Within transition-state theory on optB88-vdW//r2SCAN+rVV10, the reaction [C2H3O2]* + MoO2(acac)2 → acac* + [C2H3O2]MoO2(acac)* (MoO2(acac)2 = bis(acetylacetonato)dioxomolybdenum) at a full inhibitor layer of acetic acid (bound by AcOH → C2H3O2* + ½ H2; 7.4 per nm²) on W (110), bare (at a gas pressure of 10 Pa, in a 1.48 nm² simulation cell) (remark: not checked against measurements; a surface atom is drawn up, over an unknown barrier; from a constrained structure, not a true saddle; the final products' energy is unknown; with estimated vibrations) is found to have a base-10 logarithm of the per-site net rate in s⁻¹ at 150 °C, assuming no competing reactions of -73.9, a base-10 logarithm of the per-site net rate in s⁻¹ at 250 °C, assuming no competing reactions of -60.9 and a base-10 logarithm of the per-site net rate in s⁻¹ at 350 °C, assuming no competing reactions of -52.1.
The reaction [CH3O]* + Mo(cht)(CO)3 → [CH3O]Mo(cht)(CO)2* + CO (Mo(cht)(CO)3 = tricarbonyl(cycloheptatriene)molybdenum) at a full inhibitor layer of trimethoxy(propyl)silane (bound by Si(nPr)(OMe)3 → SiC5H13O2* + CH3O*; 1.7 per nm²), less one molecule per cell, on clean (100) surface of TiN (at a gas pressure of 10 Pa, in a 1.78 nm² simulation cell) was studied in transition-state theory on optB88-vdW//r2SCAN+rVV10 (remark: not checked against measurements; a spectator ligand has slipped on or left its metal; an unconfirmed saddle; the separated products may be too high; with estimated vibrations), where its base-10 logarithm of the per-site net rate in s⁻¹ at 150 °C, assuming no competing reactions equals -7.5, its base-10 logarithm of the per-site net rate in s⁻¹ at 250 °C, assuming no competing reactions equals -2.8 and its base-10 logarithm of the per-site net rate in s⁻¹ at 350 °C, assuming no competing reactions equals -1.0.
Tris(tert-butoxy)(hydroxy)silane adsorbed on a full inhibitor layer of butanethiol (bound by BuSH → C4H9S* + ½ H2; 5.9 per nm²), less one molecule per cell, on Mo (110), bare (at a gas pressure of 10 Pa, in a 1.54 nm² simulation cell) was studied in transition-state theory on optB88-vdW//r2SCAN+rVV10 (remark: not checked against measurements; with estimated vibrations), where its log10 of the equilibrium fractional coverage of the molecular (non-dissociated) precursor state at 250 °C, ignoring its reactions equals -6.6.
Within r2SCAN+rVV10, the reaction Ru(PhEt)(Et-chd) → Ru(Et-chd)* + PhEt* (Ru(PhEt)(Et-chd) = (1-ethyl-1,4-cyclohexadiene)(ethylbenzene)ruthenium) on Cu (111), bare (slab cell with a surface area of 1.48 nm²) (remark: this method missed its lab check on barriers; the saddle may be that of another motion) is found to have an E$_a$ from the adsorbed state of 0.85 eV and a transition-state energy referenced to the reactants at infinite separation of -0.44 eV.
Within optB88-vdW//r2SCAN+rVV10, the reaction Ru(EtCp)* + H2 → RuH(EtCp)* + H* (with that H on an atom that held the fragment) on a-HfO$_2$ (6.7 OH/nm²) bearing O-Ru(EtCp)* formed by O-H* + Ru(EtCp)(dmpd) → O-Ru(EtCp)* + Hdmpd (slab cell with a surface area of 1.19 nm²) (remark: not checked against measurements; an approximate top, which may be no true saddle; one patch of a glass that a learned potential made; the reference surface relaxed to a lower form) is found to have a transition-state energy referenced to the reactants at infinite separation of 0.47 eV.
Within transition-state theory on r2SCAN+rVV10, the reaction Ru(EtCp)2 → Ru(EtCp)* + EtCp* (Ru(EtCp)2 = bis(ethylcyclopentadienyl)ruthenium) on bare NiSi(010), in the setting Pnma, whose b is the shortest axis (1.13 nm² cell, gas at 10 Pa) (remark: this method missed its lab check on sticking probabilities; a higher saddle may lie on the way; crowded by its periodic images; the adsorbed molecule has a nearly broken bond; the slab has a lower form) is found to have a base-10 logarithm of the per-site net rate in s⁻¹ at 150 °C, assuming no competing reactions of 4.2, a base-10 logarithm of the per-site net rate in s⁻¹ at 250 °C, assuming no competing reactions of 4.1, a base-10 logarithm of the per-site net rate in s⁻¹ at 350 °C, assuming no competing reactions of 4.1 and a base-10 logarithm of the per-site net rate in s⁻¹ at 450 °C, assuming no competing reactions of 4.1.
Within transition-state theory on rev-vdW-DF2//r2SCAN+rVV10, the reaction O-H* + MoO2Br2 → O-MoO2Br* + HBr on disordered RuO$_2$ layer on Ru(0001), with 3.8 OH per nm² (a model of ruthenium's native oxide) (at a gas pressure of 10 Pa, in a 1.57 nm² simulation cell) (remark: this method missed its lab check on sticking probabilities; includes a change of the surface's moments; its electronic state is in doubt; one patch of a glass that a learned potential made; the adsorbed molecule has a nearly broken bond; the product isn't quite the equation's) is found to have a base-10 logarithm of the per-site net rate in s⁻¹ at 150 °C, assuming no competing reactions of 1.9, a base-10 logarithm of the per-site net rate in s⁻¹ at 250 °C, assuming no competing reactions of 4.0, a base-10 logarithm of the per-site net rate in s⁻¹ at 350 °C, assuming no competing reactions of 4.0 and a base-10 logarithm of the per-site net rate in s⁻¹ at 450 °C, assuming no competing reactions of 3.8.
The reaction Si-H* + SnCl4 → Si-SnCl3* + HCl on Si(100)-(2×1), with one H on each dimer atom (1.18 nm² cell, gas at 10 Pa) was studied in transition-state theory on HSE06-D3(BJ)//r2SCAN+rVV10 (remark: r2SCAN+rVV10 missed its lab check on sticking probabilities; an approximate top, which may be no true saddle), where its log10 of the first-order rate constant for reaction of the adsorbed species, in s⁻¹, at 250 °C equals 1.6.
Within r2SCAN+rVV10, the reaction Ru(tmm)(CO)3 → Ru(tmm)(CO)2* + CO (Ru(tmm)(CO)3 = tricarbonyl(trimethylenemethane)ruthenium) at a full inhibitor layer of (dimethylamino)trimethylsilane (bound by SiMe3(NMe2) → SiMe3(NMe2)*; 0.9 per nm²) on a-Al$_2$O$_3$ (F coverage: 7.2 nm⁻²) (slab cell with a surface area of 1.11 nm²) (remark: one patch of a glass that a learned potential made; the slab has a lower form) is found to have a Bader charge on the reacting F atom in the transition state of -0.88 e, a Bader charge on the reacting Ru atom in the transition state of 0.87 e and a Bader charge on the reacting C atom in the transition state of 1.17 e.
Within ωB97M-V//r2SCAN+rVV10, the reaction Cl* + Si3H8 → H* + SiH(SiH3)2Cl on 2×1 reconstruction of the Si$_{0.5}$Ge$_{0.5}$ (100) surface terminated with one chlorine per dimerized atom (slab cell with a surface area of 1.22 nm²) (remark: r2SCAN+rVV10 missed its lab check on barriers; one random arrangement of the alloy) is found to have an E$_a$ from the adsorbed state of 1.36 eV and a transition-state energy referenced to the reactants at infinite separation of 0.98 eV.
The reaction O-H* + TiBr4 → O-TiBr3* + HBr at a full inhibitor layer of (dimethylamino)trimethylsilane (bound by SiMe3(NMe2) + H* → SiC3H9* + C2H7N; 2.8 per nm²) on amorphous SiO$_2$ surface with an OH density of 4.1 nm⁻² (slab cell with a surface area of 1.45 nm²) was studied in optB88-vdW//r2SCAN+rVV10 (remark: not checked against measurements; one patch of a glass that a learned potential made; the slab has a lower form), where its transition-state energy referenced to the reactants at infinite separation equals 1.54 eV, its E$_a$ from the adsorbed state equals 2.19 eV, its change in transition-state energy on inhibition, inhibited minus uninhibited, most favourable site on each surface equals 1.77 eV, its reaction energy from the separated reactants to the adsorbed products equals 0.53 eV and its overall reaction energy, separated reactants to separated products equals 0.85 eV.
Pentakis(dimethylamido)tantalum adsorbed on a full inhibitor layer of bis(dimethylamino)dimethylsilane (bound by SiMe2(NMe2)2 → SiC4H12N* + C2H6N*; 1.3 per nm²) on distorted cubic TaN(100), bare (slab cell with a surface area of 1.54 nm²) was studied in rev-vdW-DF2//r2SCAN+rVV10 (remark: not checked against measurements; its electronic state is in doubt; the ideal slab's distortion is peculiar to this cell), where its adsorption energy for molecular (undissociated) adsorption, negative if favourable equals -0.76 eV.
Within HSE06-D3(BJ)//r2SCAN+rVV10, the reaction O-H* + Ru(tmm)(CO)3 → O-Ru(CO)3(tmm·H)* (Ru(tmm)(CO)3 = tricarbonyl(trimethylenemethane)ruthenium) at a full inhibitor layer of butylphosphonic acid (bound by BuPO3H2 + OH* → PC4H10O3* + H2O; 3.4 per nm²), less one molecule per cell, on amorphous MoO3 with 4.1 OH per nm² (a model of molybdenum's native oxide) (1.46 nm² cell) (remark: not checked against measurements; from a constrained structure, not a true saddle; one patch of a glass that a learned potential made; the reference layer relaxed to a lower form) is found to have a transition-state energy referenced to the reactants at infinite separation of 1.05 eV and a change in transition-state energy on inhibition, inhibited minus uninhibited, most favourable site on each surface of 1.07 eV.
Within optB88-vdW//r2SCAN+rVV10, bis(hexafluoroacetylacetonato)copper adsorbed on Ru (0001), bare (slab cell with a surface area of 1.57 nm²) (remark: not checked against measurements; crowded by its periodic images; the adsorbed molecule has a nearly broken bond) is found to have an adsorption energy for molecular (undissociated) adsorption, negative if favourable of -4.63 eV.
The reaction [C8H17O3P]H* + HfCp(NMe2)3 → [C8H17O3P]Hf(C5H5)(NMe2)2* + HNMe2 (HfCp(NMe2)3 = (cyclopentadienyl)tris(dimethylamido)hafnium) at a full inhibitor layer of octylphosphonic acid (bound by OctPO3H2 + NH2* → PC8H18O3* + NH3; 4.3 per nm²) on amorphous Si3N4 with 4.3 NH2 and 4.3 NH per nm² (1.16 nm² cell, gas at 10 Pa) was studied in transition-state theory on optB88-vdW//r2SCAN+rVV10 (remark: not checked against measurements; from a constrained structure, not a true saddle; its edge-sharing tetrahedra may be unusually reactive; one patch of a glass that a learned potential made; the slab has a lower form; with estimated vibrations), where its activation energy of the reaction from the adsorbed state, from the local Arrhenius slope at 250 °C equals 5.82 eV, its log10 of the first-order rate constant for reaction of the adsorbed species, in s⁻¹, at 250 °C equals -45.0 and its decadic logarithm of the reaction probability per incident molecule at 250 °C equals -56.7.
Within r2SCAN+rVV10, the reaction O-[C6H11]* + Ru(EtCp)2 → O-Ru(EtCp)* + [C6H11]EtCp (Ru(EtCp)2 = bis(ethylcyclopentadienyl)ruthenium) at a full inhibitor layer of 3-hexyne (bound by hexyne + H* → C6H11*; 2.8 per nm²), less one molecule per cell, on model native oxide of Cu: Cu$_2$O(100), bridging OH coverage 5.6 per nm² (slab cell with a surface area of 1.43 nm²) (remark: not checked against measurements; from a constrained structure, not a true saddle) is found to have a transition-state energy referenced to the reactants at infinite separation of 2.81 eV and an E$_a$ from the adsorbed state of 3.90 eV.